Crystal; Space group; Method; Shear modulus (Hill average) [GPa]; Young's modulus (Hill average) [GPa]; Poisson's ratio (Hill average); Longitudinal speed of sound in a polycrystal [km/s]; Transverse speed of sound in a polycrystal [km/s]; Elastic Debye temperature [K]
monoclinic Hf4S; P2/c, monoclinic; PET-OMat-S (machine-learned potential); 53.61; 138.1; 0.288; 3.928; 2.145; 257.1